| Formula | Space group | System | Method | Remark | Result |
|---|---|---|---|---|---|
| HfZr2CN2 | Imm2, orthorhombic | shear strain of +3.6% between the [010] and [100] directions | SevenNet-0 (machine-learned potential) | - | energy relative to the unstrained cell 4.833 meV/atom; shear stress 3.476 GPa |
| WMoS2Se2 | P-6m2, hexagonal | - | PBE+D3(BJ) | doubtful | mean electronic relative permittivity 13.32 |